Within harmonic transition-state theory on r2SCAN+rVV10//rev-vdW-DF2, TiF2* dissociation into TiF* and F* on Al-terminated Al3Ti(110) with 10.7 preadsorbed C atoms per nm² (lateral cell area: 1.4 nm²) (remark: the same calculation in rev-vdW-DF2 missed its lab check on clean surfaces' barriers; the surface itself rearranges; the layer rearranges into a lower form than its reference; an adsorbed state may be short-lived; the layer has a lower arrangement that the search missed; the saddle has no imaginary mode on a rigid slab; counts from the reactant's rearranged layer; the top may be too high, as its layer is in a higher form than the reactant's; may include a further rebuilding of the surface; the saddle is mainly another motion than the bond's breaking) is found to have a log10 of the forward rate constant in s⁻¹ (200 °C) of 4.8, a log10 of the forward rate constant in s⁻¹ (300 °C) of 6.3 and a log10 of the forward rate constant in s⁻¹ (400 °C) of 7.3.
Within harmonic transition-state theory on optB88-vdW//rev-vdW-DF2, the surface reaction N2O_ads → NO_ads + N_ads on Ir(111) with 9.7 × 10¹⁴ cm⁻² of preadsorbed O (lateral cell area: 1.03 nm²) (remark: the same calculation in rev-vdW-DF2 missed its lab check on clean surfaces' barriers; the layer rearranges into a higher form than its reference, and a lower one may exist; the search may have missed a lower arrangement of the layer) is found to have a log10 of the forward rate constant in s⁻¹ (200 °C) of -4.6, a log10 of the forward rate constant in s⁻¹ (300 °C) of -1.9, a log10 of the forward rate constant in s⁻¹ (400 °C) of 0.0, a log10 of the backward rate constant in s⁻¹ (300 °C, per site at unit coverages) of 6.9 and a log10 of the reaction probability per collision from the gas (300 °C, if the layer doesn't block it) of -13.7.
Within harmonic transition-state theory on optB88-vdW//rev-vdW-DF2, the decomposition of adsorbed SiN(C(CH3)(NCH3))(CH3) to adsorbed Me-amd and an adsorbed silicon atom on Co(0001) (Me-amd: N,N'-dimethylacetamidinate) (remark: the same calculation in rev-vdW-DF2 missed its lab check on barriers) is found to have a log10 of the forward rate constant in s⁻¹ (200 °C) of 10.2, a log10 of the forward rate constant in s⁻¹ (300 °C) of 10.6, a log10 of the forward rate constant in s⁻¹ (400 °C) of 10.9 and a log10 of the backward rate constant in s⁻¹ (300 °C, per site at unit coverages) of 10.6.
H abstraction from adsorbed SiH3N(C(CH3)(NCH(CH3)2))(CH(CH3)2) to give adsorbed SiH2N(C(CH3)(NCH(CH3)2))(CH(CH3)2) and adsorbed H on the Ni/Si-terminated NiSi(010) surface (axes b < a < c) was studied in harmonic transition-state theory on r2SCAN+rVV10//rev-vdW-DF2 (remark: the same calculation in rev-vdW-DF2 missed its lab check on barriers; a lower, chelated state may have been missed), where its log10 of the forward rate constant in s⁻¹ (200 °C) equals 12.8, its log10 of the forward rate constant in s⁻¹ (300 °C) equals 12.8 and its log10 of the forward rate constant in s⁻¹ (400 °C) equals 12.9.